Calculated properties

When tetragonal (P42/nmc) Hf0.5Zr0.5O2 with Al on 6.25% of the cation sites and compensating vacancies on 1.56% of the O sites (clamped to the polar phase's (001) plane at -2% biaxial strain, in its own lowest orientation, one quasi-random Hf15Zr15Al2O63 cell) is calculated with HSE06 on r2SCAN+rVV10 geometries (remark: not checked against measurements), the highest filled level relative to the polar Pca21 film's (aligned at the anions) is -0.18 eV and the lowest empty level relative to the polar Pca21 film's (aligned at the anions) is 0.30 eV. When N2H4-adsorbed hydroxylated m-ZrO2 (-111) surface, 4.5 bridging OH groups/nm² (molecularly adsorbed at 0.75 per nm²) is calculated with r2SCAN+rVV10 (remark: not checked against measurements), the adsorption energy (negative if bound) is -1.40 eV. We ran PBEsol on HSE06 geometries on the C interstitial in zinc-blende gallium arsenide (charge 0, spin 1, about Cs symmetry, nucleus: Ga with 1 C at 1.97 Å and 3 As at 2.43 to 2.54 Å, 1.97 Å from the atom with the most spin, the higher in isotropic coupling's size of 2 such) (remark: the isotropic part lacks core polarization) and found that its isotropic ⁶⁹Ga hyperfine coupling a is 103 MHz and its axial ⁶⁹Ga hyperfine coupling b (A∥ = a + 2b) is 4.32 MHz. We ran PBE0-D3(BJ) on the gas-phase reaction Nb((CH3)3CN)(N(CH3)2)3 → Nb(CH3C(CH3)N)(N(CH3)2)3 + CH3 (remark: not checked against measurements) and found that its reaction enthalpy at 298 K is 264.0 kJ/mol and its reaction entropy at 298 K and 1 bar is 183 J/(mol K). When the transition state of the gas-phase ligand exchange Ir(acac)(CO)2 + SiH2Cl2 → IrCl(CO)2 + SiH2ClOC(CH3)(CHC(CH3)(O)) (singlet path, step 2 of 2; acac: acetylacetonate) is calculated with ωB97X-D3(BJ), the Ir-O distance (bond that the reaction breaks) is 2.10 Å, the Ir-O Mayer bond order (bond that the reaction breaks) is 0.34, the Si-Cl distance (bond that the reaction breaks) is 2.32 Å, the Si-Cl Mayer bond order (bond that the reaction breaks) is 0.67, the Ir-Cl distance (bond that the reaction forms) is 2.40 Å and the Ir-Cl Mayer bond order (bond that the reaction forms) is 0.49. We ran RPBE ΔSCF on r2SCAN+rVV10 geometries on an F atom (in HF, which has no bond to the surface; bonded to H) of reacted XeF2 (split into Xe (with no bond to the surface), F (on Ru) and HF (with H from the slab, with no bond to the surface)) on ruthenium (0001) bearing a complete H adlayer in the fcc positions (areal coverage of 0.99 per square nanometer) (remark: not checked against measurements; other products may be lower) and found that its core-level F 1s binding-energy shift (relative to F bonded to Xe in gaseous XeF2, after adding the adsorbate-free surface's work function) is -0.69 eV. We ran rev-vdW-DF2 on the reaction Al(C2H5)3F* + TiF3* → Al(C2H5)2F* + Ti(C2H5)F3* on the Al-terminated Al3Ti(110) surface (remark: this method missed its lab check; no saddle was found on the path) and found that its energy of the proposed path's top above the separately adsorbed reactants is 0.09 eV. We ran r2SCAN+rVV10 on Rh cluster with 5 atoms on Mo(110) (most stable three-dimensional or standing geometry) and found that its shortest Rh-Rh distance within the cluster is 2.53 Å, its shortest distance to a surface Mo atom is 2.39 Å, its net Bader charge on the cluster is -2.08 e, its net Hirshfeld spin moment on the cluster is 0.0 μB and its adhesion energy against the free cluster frozen in this shape (positive if bound) is 16.27 eV. We ran transition-state theory on ωB97M-V//r2SCAN+rVV10 on the reaction O-H* + Ru(tmm)(CO)3 → O-Ru(CO)3(tmm·H)* (Ru(tmm)(CO)3 = tricarbonyl(trimethylenemethane)ruthenium) at a full inhibitor layer of acetylacetone (enol) (bound by Hacac + OH* → C5H7O2* + H2O; 3.6 per nm²) on a-Al2O3 (7.2 OH/nm²) (cell footprint 1.11 nm², gas pressure set to 10 Pa) (remark: not checked against measurements; a higher saddle may lie on the way; a surface atom is drawn up, over an unknown barrier; an unconfirmed saddle; one patch of a glass that a learned potential made; the slab has a lower form; with estimated vibrations) and found that its log10 of the rate constant of the reaction from the adsorbed state in s⁻¹ (250 °C) is -13.7. We ran LAK on La2Au [Pnma] (r2SCAN structure, axes b < a < c) and found that its product ρλ of resistivity and mean free path (constant mean free path, along a) is 17.9 ×10⁻¹⁶ Ω m², its product ρλ of resistivity and mean free path (constant mean free path, along b) is 16.2 ×10⁻¹⁶ Ω m², its product ρλ of resistivity and mean free path (constant mean free path, along c) is 37.6 ×10⁻¹⁶ Ω m² and its product ρλ of resistivity and mean free path (constant mean free path, from the conductivity's mean over directions) is 20.8 ×10⁻¹⁶ Ω m². When Cu on Pb's site in tetragonal PbTiO3 [P4mm] is calculated with r2SCAN with HSE06 band edges (remark: this method missed its lab check on levels), the zero phonon line (hole capture at charge -1) is 2.15 eV, the relaxation energy (hole capture at charge -1) is 1.02 eV, the mean phonon energy (hole capture at charge -1) is 58 meV, the lower bound on the Huang Rhys factor (hole capture at charge -1) is 17.7, the classical barrier to nonradiative capture (hole capture at charge -1) is 0.31 eV and the emission width at 300 K (hole capture at charge -1) is 0.64 eV. We ran transition-state theory on r2SCAN+rVV10 on the reaction Hf(OtBu)4 → C16H35HfO4* + H* (by C-H scission; Hf(OtBu)4 = tetrakis(tert-butoxo)hafnium) at a full inhibitor layer of ethanol (bound by EtOH → C2H5O* + ½ H2; 6.7 per nm²) on clean (110) surface of tungsten (cell footprint 1.48 nm², gas pressure set to 10 Pa) (remark: not checked against measurements; an unconfirmed saddle; with estimated vibrations) and found that its Arrhenius activation energy of the reaction from the adsorbed state (250 °C) is 2.36 eV, its log10 of the prefactor of the reaction from the adsorbed state in s⁻¹ (250 °C) is 9.7, its log10 of the rate constant of the reaction from the adsorbed state in s⁻¹ (250 °C) is -13.0 and its log10 of the reaction probability per collision (250 °C) is -27.3. When migration of the C_O–v_O pair in B1 magnesium oxide (path: the lowest for long-range travel, charge 0) is calculated with DFT-HSE06 (remark: a change of spin could lower the barrier; the supercell may bias an open shell's anisotropy; not checked against measurements), the slope of the migration barrier with tensile biaxial strain in the (001) plane (minimum over orientations) is -181 meV/%, the slope of the migration barrier with tensile biaxial strain in the (001) plane (maximum over orientations) is -99 meV/%, the slope of the migration barrier with tensile strain under uniaxial stress along [110] (minimum over orientations) is -146 meV/% and the slope of the migration barrier with tensile strain under uniaxial stress along [110] (maximum over orientations) is -19 meV/%. We ran r2SCAN+rVV10 on the band of the twist of CH2 bonded to two C (mixed with the twist of CH2 bonded to C and Si; one mode per cell) at the reacting site after the step Si-H* + Si(nPr)Cl3 → Si-Si(nPr)Cl2* + HCl on Si(100)-(2×1), with one H on each dimer atom (1.2 nm² cell) (remark: not checked against measurements; this method's intensities are noisy on Si and Ge, and weak ones by twofold or more; the product may have lower forms) and found that its infrared intensity (per cell, field normal to the surface) is 0.7 km/mol. We ran ωB97M-V//r2SCAN+rVV10 on N2 adsorbed on the (0001) face of β-Si3N4 carrying 6.0 × 10¹⁴ cm⁻² NH2 and 6.0 × 10¹⁴ cm⁻² NH (molecularly adsorbed at 0.67 per nm²) (remark: not checked against measurements) and found that its adsorption energy (negative if bound) is -0.13 eV. We ran HISS on an O vacancy near the interface of amorphous Al2O3 on amorphous In3GaZn2O8 (0.6 Å into the amorphous In3GaZn2O8 from interface 2, total charge 0, reaction: the O vacancy + H2 → 2 H on its cations) (remark: one path at one site in one model; an end point may not be fully relaxed; not checked against measurements) and found that its forward barrier is 0.69 eV.